C10H22N2O4Zn (C2/c)
functional: r2SCAN+rVV10
average electron effective mass: 22.00 m_e

tetragonal TbYV2O8 (I-4m2)
functional: DFT-r2SCAN
nearest-neighbour bond length d(V–O): 1.71 Å
nearest-neighbour bond length d(Tb–O): 2.31 Å
nearest-neighbour bond length d(Y–O): 2.31 Å

orthorhombic Sr2Ag2Al (Fdd2)
functional: DFT-r2SCAN
nearest-neighbour bond length d(Ag–Al): 2.70 Å
nearest-neighbour bond length d(Sr–Ag): 3.28 Å

KNa2Tl3Br6 (C2/m)
functional: r2SCAN+rVV10 shifted to the HSE06 gap
n∞: 1.95
optical dielectric constant: 3.78
refractive index at a wavelength of 589 nm: 2.01
Δn(λ → ∞): 0.046
Δn at 589 nm: 0.055
Abbe coefficient: 20

orthorhombic MgPd6Au5 (Cmmm)
functional: DFT-r2SCAN
DOS(EF): 0.28 per eV per atom

orthorhombic La2AlTe (Cmcm)
functional: r2SCAN+rVV10
elastic stiffness constant C44: 17.6 GPa
elastic stiffness constant C55: 63.2 GPa
elastic stiffness constant C66: 20.0 GPa

Sr2Ir4SbAs3 (P-4m2)
functional: DFT-r2SCAN
principal EFG component Vzz at the Sr site: 1.79 ×10²¹ V/m²
Sr quadrupolar asymmetry parameter ηQ: 0.59
Sr NQCC (absolute value): 13.2 MHz
highest nuclear quadrupole resonance frequency of strontium: 2.13 MHz
principal EFG component Vzz at the Sb site: -17.7 ×10²¹ V/m²
Sb quadrupolar asymmetry parameter ηQ: 0.00

trigonal YMgAu2Zn2 (P-3m1)
functional: DFT-r2SCAN
average volume per atom: 18.9 Å³/atom